Computed values

Within r2SCAN+rVV10, the reaction O-[C3H9Si]* + ZrCp(NMe2)3 → O-Zr(C5H5)(NMe2)2* + [C3H9Si]NMe2 (ZrCp(NMe2)3 = (cyclopentadienyl)tris(dimethylamido)zirconium) at a full inhibitor layer of (dimethylamino)trimethylsilane (bound by SiMe3(NMe2) + H* → SiC3H9* + C2H7N; 2.5 per nm²) on non-crystalline HfO<sub>2</sub> with 6.7 surface OH groups per square nanometer (surface cell area 1.19 nm²) (remark: not checked against measurements; one patch of a glass that a learned potential made) is found to have an E(separated products) − E(separated reactants) of 0.05 eV.
Within rev-vdW-DF2//r2SCAN+rVV10, the reaction O-H* + Ru(tmm)(CO)3 → O-Ru(CO)3(tmm·H)* (Ru(tmm)(CO)3 = tricarbonyl(trimethylenemethane)ruthenium) at a full inhibitor layer of butylphosphonic acid (bound by BuPO3H2 + OH* → PC4H10O3* + H2O; 3.4 per nm²), less one molecule per cell, on model native oxide of Mo: a-MoO<sub>3</sub>, 4.1 OH nm⁻² (surface cell area 1.46 nm²) (remark: not checked against measurements; one patch of a glass that a learned potential made; the reference layer relaxed to a lower form) is found to have an adsorbed-product state energy with respect to the isolated reactants of 1.10 eV.
The reaction Mo(cht)(CO)2* + H2 → MoH(CO)2(cht·H)* on β-Si3N4(0001) with 6.0 OH and 6.0 NH per nm², carrying the product of Mo(cht)(CO)3 → Mo(cht)(CO)2* + CO (surface cell area 1.50 nm²) was studied in HSE06-D3(BJ)//r2SCAN+rVV10 (remark: not checked against measurements; the precursor's own reaction is doubtful; the slab has a lower form), where its adsorbed-product state energy with respect to the isolated reactants equals 0.91 eV.
The reaction Mo(PhEt)2 → Mo(PhEt)* + PhEt* (Mo(PhEt)2 = bis(ethylbenzene)molybdenum) on bare copper(111) (surface cell area 1.48 nm²) was studied in RPBE//r2SCAN+rVV10 (remark: not checked against measurements; a structure isn't fully relaxed), where its adsorbed-product state energy with respect to the isolated reactants equals 1.03 eV.
Within optB88-vdW//r2SCAN+rVV10, the reaction RuO4 → RuO3* + O* at a full inhibitor layer of octylphosphonic acid (bound by OctPO3H2 → PC8H18O3* + ½ H2; 5.0 per nm²) on clean TiN(100) surface (surface cell area 1.78 nm²) (remark: not checked against measurements; its electronic state is in doubt; other bonds change too) is found to have an adsorbed-product state energy with respect to the isolated reactants of -2.50 eV.
Within r2SCAN+rVV10, the reaction O-H* + MoF6 → O-MoF5* + HF on Si<sub>0.5</sub>Ge<sub>0.5</sub>(100) with Si–Ge dimers each carrying OH on the Si and H on the Ge, the OH alternating sides along the row (surface cell area 1.22 nm²) (remark: not checked against measurements; one random arrangement of the alloy) is found to have an adsorbed-product state energy with respect to the isolated reactants of -1.26 eV, an E(separated products) − E(separated reactants) of -0.87 eV and a product desorption energy of 0.39 eV.
The reaction RuCp2 → Ru(C5H5)* + C5H5* (RuCp2 = bis(cyclopentadienyl)ruthenium) on O-precovered Mo(110) (θ = 0.5 ML, threefold hollows, 2×1 structure) (surface cell area 1.12 nm²) was studied in rev-vdW-DF2//r2SCAN+rVV10 (remark: not checked against measurements), where its adsorbed-product state energy with respect to the isolated reactants equals -0.94 eV.
Within optB88-vdW//r2SCAN+rVV10, the reaction O-[C3H9Si]* + Ru(EtCp)(NC4H4) → O-Ru(NC4H4)* + [C3H9Si]EtCp (Ru(EtCp)(NC4H4) = (ethylcyclopentadienyl)(pyrrolyl)ruthenium) at a full inhibitor layer of (dimethylamino)trimethylsilane (bound by SiMe3(NMe2) + H* → SiC3H9* + C2H7N; 2.8 per nm²), less one molecule per cell, on non-crystalline SiO<sub>2</sub> with 4.1 surface OH groups per square nanometer (surface cell area 1.45 nm²) (remark: not checked against measurements; one patch of a glass that a learned potential made; the slab has a lower form) is found to have an adsorbed-product state energy with respect to the isolated reactants of 2.27 eV and an E(separated products) − E(separated reactants) of 3.40 eV.
Within optB88-vdW//r2SCAN+rVV10, the reaction O-H* + MoO2Cl2 → O-MoO2Cl* + HCl at a full inhibitor layer of 3-hexyne (bound by hexyne + H* → C6H11*; 2.8 per nm²), less one molecule per cell, on wurtzite CoO(0001) with 5.7 bridging OH per nm² (a model of cobalt's native oxide) (1.40 nm² cell) (remark: not checked against measurements; other bonds change too; this method nearly closes the oxide's gap) is found to have an adsorbed-product state energy with respect to the isolated reactants of -1.86 eV and an E(separated products) − E(separated reactants) of -1.81 eV.
The reaction [C2H5O]* + Hf(NMe2)4 → NMe2* + [C2H5O]Hf(NMe2)3 (Hf(NMe2)4 = tetrakis(dimethylamido)hafnium) at a full inhibitor layer of ethanol (bound by EtOH → C2H5O* + H*; 5.1 per nm²), less one molecule per cell, on bare TiSi<sub>2</sub>(001) in the C54 phase (surface cell area 1.57 nm²) was studied in r2SCAN+rVV10 (remark: not checked against measurements; other bonds change too; the slab has a lower form), where its adsorbed-product state energy with respect to the isolated reactants equals 0.61 eV and its E(separated products) − E(separated reactants) equals 0.11 eV.
Within HSE06-D3(BJ)//r2SCAN+rVV10, the reaction RuEt(CO)2* + H2 → RuH(CO)2* + C2H6 on hydroxylated monoclinic ZrO2(-111), with 4.5 bridging OH per nm², carrying the product of O-H* + RuCpEt(CO)2 → O-RuEt(CO)2* + CpH (surface cell area 1.33 nm²) (remark: not checked against measurements; the reference surface relaxed to a lower form) is found to have an adsorbed-product state energy with respect to the isolated reactants of -0.91 eV, an E(separated products) − E(separated reactants) of -0.50 eV, a reaction energy between isolated reactants and isolated products, surface annealed of -0.87 eV and a product desorption energy of 0.41 eV.
Within optB88-vdW//r2SCAN+rVV10, the reaction [C4H9S]* + TiI4 → I* + [C4H9S]TiI3 at a full inhibitor layer of butanethiol (bound by BuSH → C4H9S* + ½ H2; 5.7 per nm²) on bare ruthenium(0001) (surface cell area 1.57 nm²) (remark: not checked against measurements) is found to have an adsorbed-product state energy with respect to the isolated reactants of 0.39 eV and an E(separated products) − E(separated reactants) of 0.86 eV.
The reaction Si-H* + NiCp2 → Si-Ni(C5H5)* + CpH (NiCp2 = bis(cyclopentadienyl)nickel) on Si(100)-2×1:H, with a single H on every dimer atom (surface cell area 1.18 nm²) was studied in HSE06-D3(BJ)//r2SCAN+rVV10 (remark: not checked against measurements), where its adsorbed-product state energy with respect to the isolated reactants equals 0.33 eV and its E(separated products) − E(separated reactants) equals 0.30 eV.
The reaction [C4H9S]* + WF6 → F* + [C4H9S]WF5* at a full inhibitor layer of butanethiol (bound by BuSH → C4H9S* + ½ H2; 6.1 per nm²), less one molecule per cell, on bare W(110) (1.48 nm² cell) was studied in r2SCAN+rVV10 (remark: not checked against measurements; the reference layer relaxed to a lower form), where its adsorbed-product state energy with respect to the isolated reactants equals -1.93 eV and its E(separated products) − E(separated reactants) equals 2.54 eV.
The reaction O-H* + Ru(dmbd)(CO)3 → O-Ru(CO)3(dmbd·H)* (Ru(dmbd)(CO)3 = tricarbonyl(2,3-dimethylbutadiene)ruthenium) on hydroxylated rutile SnO<sub>2</sub>(110), with 4.7 terminal OH and 4.7 bridging OH per nm² (surface cell area 1.29 nm²) was studied in r2SCAN+rVV10 (remark: not checked against measurements; other bonds change too; sensitive to the slab's thickness), where its adsorbed-product state energy with respect to the isolated reactants equals -0.42 eV.
Within optB88-vdW//r2SCAN+rVV10, the reaction HfCpCl3 → HfCl3* + C5H5* (HfCpCl3 = trichloro(cyclopentadienyl)hafnium) on bare cobalt(0001) (surface cell area 0.84 nm²) (remark: not checked against measurements) is found to have an adsorbed-product state energy with respect to the isolated reactants of -2.17 eV.